RPBE ΔSCF on r2SCAN+rVV10 geometries predicts that a surface Rh atom (bonded to 9 Rh, and to C of the adsorbate; 0.2 Å above the adsorbate-free surface's top heavy atom; one of 3 alike) beside intact adsorbed Co(CO)3(NO) on clean Rh(111) surface (coverage 1.01 per nm²) (remark: its lab check passed, but had no case like this; at best metastable, as a reacted form is lower) has a Rh 3d5/2 BE (vs. EF, one-point calibration to experiment) of 307.41 eV and a Rh 3d5/2 CLS relative to the substrate component of 0.19 eV.